First-principles data

wurtzite AlN in P63mc, interstitial H, charge 0, spin 1/2, about C3v symmetry, nucleus: N with 4 Al at 1.88 to 1.90 Å, 2.33 Å from the atom with the most spin, mean of 3 alike by DD-PBE0 on HSE06 geometries (remark: this charge is never the stable one) => ¹⁴N Fermi contact hyperfine constant 7.92 MHz, axial part b of the ¹⁴N hyperfine interaction (A∥ = a_iso + 2b) 2.96 MHz, ¹⁴N NQCC -0.03 MHz, atomic spin population (Voronoi partitioning) 0.052 electrons
β-Si3N4, Si vacancy (V_Si), charge 0, spin 1, about Cs symmetry, nucleus: N with 1 N at 1.50 Å and 2 Si at 1.73 to 1.77 Å, part of the defect, 3.86 Å from the atom with the most spin by DD-PBE0 on HSE06 geometries => ¹⁴N Fermi contact hyperfine constant -0.19 MHz, axial part b of the ¹⁴N hyperfine interaction (A∥ = a_iso + 2b) 0.06 MHz, ¹⁴N NQCC 6.87 MHz, atomic spin population (Voronoi partitioning) -0.001 electrons
BN in F-43m, C on B's site, charge 0, spin 1/2, about C3v symmetry, nucleus: N with 1 C at 1.46 Å and 3 B at 1.56 to 1.60 Å, 1.46 Å from the atom with the most spin, mean of 3 alike by r2SCAN on HSE06 geometries (remark: this charge is never the stable one; in a test radical the isotropic part was over 25% off the all-electron value) => ¹⁴N Fermi contact hyperfine constant -3.42 MHz, axial part b of the ¹⁴N hyperfine interaction (A∥ = a_iso + 2b) 0.91 MHz
wurtzite GaN in No. 186, Li substituting for Ga (Li_Ga), charge +1, spin 3/2, about Cs symmetry, nucleus: N with 3 Ga at 1.91 to 1.92 Å and 1 Li at 1.95 Å, 3.35 Å from the atom with the most spin by PBEsol on HSE06 geometries (remark: a lower, rearranged state exists; the ground state is unsure) => ¹⁴N Fermi contact hyperfine constant 2.02 MHz, axial part b of the ¹⁴N hyperfine interaction (A∥ = a_iso + 2b) 1.96 MHz, ¹⁴N NQCC -0.92 MHz, atomic spin population (Voronoi partitioning) 0.178 electrons
Si2N2O in Cmc21, Cu on Si's site, charge 0, spin 3/2, about C1 symmetry, nucleus: N with 2 Si at 1.68 to 1.69 Å and 1 Cu at 1.87 Å, 1.87 Å from the atom with the most spin by HSE06 => ¹⁴N Fermi contact hyperfine constant 7.67 MHz, axial part b of the ¹⁴N hyperfine interaction (A∥ = a_iso + 2b) 4.46 MHz, ¹⁴N NQCC -2.17 MHz, asymmetry parameter η 0.73, atomic spin population (Voronoi partitioning) 0.276 electrons, s contribution to the site's PAW-sphere spin magnetisation 0.011 electrons
β-Ga2O3, vacancy-N pair (V_O–N_O), charge +2, spin 1/2, on the O site with 4 Ga at a mean 2.01 Å and the O site with 3 Ga at a mean 1.87 Å, about C1 symmetry, nucleus: N with 3 Ga at 1.89 to 1.93 Å, part of the defect and with the most spin by r2SCAN on HSE06 geometries (remark: in a test radical the isotropic part was over 25% off the all-electron value) => ¹⁴N Fermi contact hyperfine constant 64.9 MHz, axial part b of the ¹⁴N hyperfine interaction (A∥ = a_iso + 2b) 41.0 MHz
α-Al2O3 in R-3c, N on O's site next to N on O's site, charge -1, spin 1/2, about C1 symmetry, nucleus: N with 4 Al at 1.87 to 1.99 Å, part of the defect and with the most spin by r2SCAN on HSE06 geometries (remark: in a test radical the isotropic part was over 25% off the all-electron value) => ¹⁴N Fermi contact hyperfine constant 38.1 MHz, axial part b of the ¹⁴N hyperfine interaction (A∥ = a_iso + 2b) 30.1 MHz